Calculated properties

r²SCAN predicts that Au2Ag7Sn3 [#38] has a cell length a of 9.561 Å, a b-axis lattice constant of 3.058 Å, a c-axis lattice parameter of 16.03 Å, a ρ of 10.67 g/cm3, an average distance from each atom to its closest neighbor of 2.913 Å and a minimum distance from Sn to its nearest neighbors of 3.049 Å.

GGA-PBE predicts that Lu4Se3S [#221] has a cell length a of 5.578 Å, a ρ of 9.269 g/cm3 and an average distance from each atom to its closest neighbor of 2.789 Å.

GGA-PBEsol predicts that Pt2Pb7Sn [#8] (-1% biaxial strain in the (001) plane) has a cell length a of 9.314 Å, a b-axis lattice constant of 9.298 Å, a c-axis lattice parameter of 6.035 Å, a ρ of 12.45 g/cm3, an average distance from each atom to its closest neighbor of 2.851 Å and a minimum distance from Pt to its nearest neighbors of 2.738 Å.

PBE+D3(BJ) gives LiTi3S6 [P-3m1] (+2% biaxial strain in the (0001) plane) a cell length a of 3.433 Å, a c-axis lattice parameter of 17.02 Å, a ρ of 3.278 g/cm3, an average distance from each atom to its closest neighbor of 2.440 Å, a minimum distance from Li to its nearest neighbors of 2.518 Å and a longest Li bond length in the first coordination shell of 2.518 Å.